Simulation summary

Task: estimate the HSE06 result for monoclinic lithium stannate.
Answer: computed VBM–CBM gap 5.1 eV